{"compound": "monoclinic Bi3Sc4Lu2Te3", "space_group": "C2/m", "method": "DFT-PBEsol", "electronic density of states near the Fermi level (within about 0.4 eV) [states/eV per atom]": 0.526, "frequency of the highest optical mode at Γ in the computed cell [cm-1]": 202.1, "excess enthalpy over a mechanical mixture of R-3m Sc2BiTe and R-3m Lu2BiTe [meV/atom]": 1.529}
{"compound": "hexagonal In2AlAs3", "space_group": "P6322", "method": "AM05", "electronic density of states near the Fermi level (within about 0.4 eV) [states/eV per atom]": 0.402, "frequency of the highest optical mode at Γ in the computed cell [cm-1]": 205.3}
{"compound": "tetragonal ZnMn2V", "space_group": "P4/mmm", "method": "DFT-PBEsol", "remark": "doubtful", "electronic density of states near the Fermi level (within about 0.4 eV) [states/eV per atom]": 0.606, "spin polarization near the Fermi level [%]": -42.83, "maximum spin magnetic moment on a single atom [Bohr magnetons]": 1.882}
{"compound": "tetragonal Au8TiZrSc2", "space_group": "I4/mmm", "method": "DFT-r2SCAN", "electronic density of states near the Fermi level (within about 0.4 eV) [states/eV per atom]": 0.360, "spin polarization near the Fermi level [%]": 17.23, "maximum spin magnetic moment on a single atom [Bohr magnetons]": 0.888}
{"compound": "rhombohedral VNb4ZrN6", "space_group": "R3", "method": "DFT-HSE06", "electronic density of states near the Fermi level (within about 0.4 eV) [states/eV per atom]": 0.239}
{"compound": "triclinic CuNiRuNb", "space_group": "P-1", "method": "DFT-HSE06", "electronic density of states near the Fermi level (within about 0.4 eV) [states/eV per atom]": 0.249}
{"compound": "orthorhombic Al4Ga2N3As3", "space_group": "Pmm2", "method": "DFT (LDA)", "electronic density of states near the Fermi level (within about 0.4 eV) [states/eV per atom]": 0.072}
{"compound": "monoclinic ZrYP2", "space_group": "C2/m", "method": "DFT-PBEsol", "electronic density of states near the Fermi level (within about 0.4 eV) [states/eV per atom]": 0.367, "frequency of the highest optical mode at Γ in the computed cell [cm-1]": 344.6}
{"compound": "hexagonal AlNbTi2C2", "space_group": "P63mc", "method": "DFT-HSE06", "electronic density of states near the Fermi level (within about 0.4 eV) [states/eV per atom]": 0.266}
{"compound": "monoclinic FeVNb2Ti2", "space_group": "C2/m", "method": "DFT-r2SCAN", "electronic density of states near the Fermi level (within about 0.4 eV) [states/eV per atom]": 0.861, "frequency of the highest optical mode at Γ in the computed cell [cm-1]": 359.3, "excess enthalpy over a mechanical mixture of R-3m Ti2V3Fe and R-3m Ti2Nb3Fe [meV/atom]": 27.28}
{"compound": "tetragonal Ca6La3SrBa2", "space_group": "I4mm", "method": "DFT-PBEsol", "electronic density of states near the Fermi level (within about 0.4 eV) [states/eV per atom]": 1.501, "G_H [GPa]": 9.95, "polycrystalline Young's modulus (Hill) [GPa]": 25.06, "frequency of the highest optical mode at Γ in the computed cell [cm-1]": 152.8, "excess enthalpy over a mechanical mixture of P4/mmm BaSr2Ca3 and P4/mmm BaLa2Ca3 [meV/atom]": 14.36, "ν_VRH": 0.259}
{"compound": "tetragonal VZrTi2Ge2", "space_group": "P-4m2", "method": "DFT-HSE06", "electronic density of states near the Fermi level (within about 0.4 eV) [states/eV per atom]": 0.616, "frequency of the highest optical mode at Γ in the computed cell [cm-1]": 349.1, "excess enthalpy over a mechanical mixture of P4/nmm TiVGe and P4/nmm TiZrGe [meV/atom]": 44.73}
{"compound": "tetragonal GaCu2BO4", "space_group": "I-4", "method": "DFT-r2SCAN", "electronic density of states near the Fermi level (within about 0.4 eV) [states/eV per atom]": 0.625, "frequency of the highest optical mode at Γ in the computed cell [cm-1]": 863.0}
{"compound": "orthorhombic CuCo3", "space_group": "Immm", "method": "DFT-PBEsol", "electronic density of states near the Fermi level (within about 0.4 eV) [states/eV per atom]": 1.191, "spin polarization near the Fermi level [%]": -71.55, "frequency of the highest optical mode at Γ in the computed cell [cm-1]": 273.7, "maximum spin magnetic moment on a single atom [Bohr magnetons]": 1.703}
{"compound": "HfTi4VN6", "space_group": "P3m1", "method": "DFT (LDA)", "electronic density of states near the Fermi level (within about 0.4 eV) [states/eV per atom]": 0.496}
{"compound": "orthorhombic Pt2TiSr", "space_group": "Cmmm", "method": "DFT-PBEsol", "electronic density of states near the Fermi level (within about 0.4 eV) [states/eV per atom]": 0.669, "frequency of the highest optical mode at Γ in the computed cell [cm-1]": 259.1}